Computed values

| Compound | Space group | System | Method | Result |
|---|---|---|---|---|
| cubic AlKO2 | - | - | HSE06@PBE | calculated E_g 4.5 eV |
| hexagonal GaLuO3 | P6_3/mmc | on the lattice of LuAlO3 | GGA-PBE | calculated E_g 2.6 eV |
| orthorhombic ordered PbZr0.5Ti0.5O3 | Pmm2 | +2.25% biaxial strain in the (010) plane | GGA-PBEsol | strain energy 7.412 meV per atom; average in-plane normal stress (+ tensile, − compressive) 3.653 GPa |
| BaCd2P2 | P-3m1 | -0.8% biaxial strain in the (0001) plane | GGA-PBE | lowest zone-centre optic mode frequency (negative when imaginary) 67.91 1/cm |